First-principles data

| formula | symmetry | system | method | result |
|---|---|---|---|---|
| trigonal Ge$_3$Na$_3$O$_{14}$Si$_2$Ta | P321, #150 | gap: HSE06 | the Bethe-Salpeter equation (on r2SCAN's bands) | BSE-calculated electron–hole binding energy of the lowest-lying spin-singlet exciton 0.897 eV; energy spacing from the lowest singlet exciton (S$_1$) to the first nondark one 0.000 meV; exciton singlet–triplet splitting 135.4 meV |
| triclinic LaNa$_3$O$_6$ | P1, #1 | gap: G0W0 | the Bethe-Salpeter equation (on r2SCAN's bands) | BSE-calculated electron–hole binding energy of the lowest-lying spin-singlet exciton 2.235 eV; energy spacing from the lowest singlet exciton (S$_1$) to the first nondark one 0.000 meV; exciton singlet–triplet splitting 962.4 meV |
| monoclinic AgAl$_8$Bi$_{22}$O$_{48}$Y | Pm, #6 | - | the Bethe-Salpeter equation (on r2SCAN's bands) | BSE-calculated electron–hole binding energy of the lowest-lying spin-singlet exciton 0.525 eV; exciton singlet–triplet splitting 162.1 meV |
| rhombohedral Al$_6$Cu$_7$InO$_{14}$ | R$\bar{3}$, #148 | gap: HSE06 | the Bethe-Salpeter equation (on r2SCAN's bands) | BSE-calculated electron–hole binding energy of the lowest-lying spin-singlet exciton 0.278 eV |
| rhombohedral Ca$_8$Ga$_{12}$O$_{27}$ | R3m, #160 | - | the Bethe-Salpeter equation (on r2SCAN's bands) | BSE-calculated electron–hole binding energy of the lowest-lying spin-singlet exciton 1.505 eV; energy of the first bright exciton relative to the lowest singlet exciton 1495 meV; energy spacing from the lowest singlet exciton (S$_1$) to the first nondark one 0.000 meV; total oscillator strength per unit volume of the lowest-energy bright exciton 0.64 per nm³; f$_{osc}$ (first bright exciton, optimal polarization) 1.0 per nm³; exciton singlet–triplet splitting 1021.8 meV |